1. ordered Ta0.25Nb0.75P (space group #5), Zr(Nb) (site 2 of 2), 1-in-12 replacement: PBEsol lattice constant a 4.704 Å, unit-cell parameter b 11.33 Å, lattice constant c 4.701 Å, average bond length at the dopant site (6 nearest neighbors) 2.573 Å, per-atom volume change ΔV/V_0 0.978 %
2. ordered Zr0.5Ti0.5PCl, atomically thin sheet: r2SCAN+D3(BJ) (remark: doubtful) ionization energy 6.77 eV
3. YSc2InN4 (space group #119), S(N) (next to 1 In, 3 Sc and 2 Y), 1-in-16 replacement: PBE lattice constant a 4.736 Å, lattice constant c 9.419 Å, average bond length at the dopant site (6 nearest neighbors) 2.516 Å, per-atom volume change ΔV/V_0 3.524 %
4. Sc2NiAl3 (space group #164): rSCAN (remark: doubtful: it includes the strain energy of another functional's geometry) formation energy from the elements -0.40 eV per atom
5. LiAgCl2 (space group #31), +0.5% biaxial strain in the (001) plane: HSE06 theoretical largest spacing between adjacent energy levels near the Fermi level 3.876 eV, theoretical HOMO-LUMO gap 3.876 eV
6. C15 CaAl2, Si(Al), 1-in-16 replacement: LDA density of electronic states g(E) within roughly 0.4 eV on either side of the Fermi level 0.490 states/eV per atom
7. Hf4Ni7Ge6 (space group #229): r2SCAN density of electronic states g(E) within roughly 0.4 eV on either side of the Fermi level 0.726 states/eV per atom
8. HfTa2Si6 (space group #21): PET-MAD-S 1.6 (machine-learned potential) lowest optical-branch frequency at the BZ center (negative for an imaginary mode) 111.5 cm⁻¹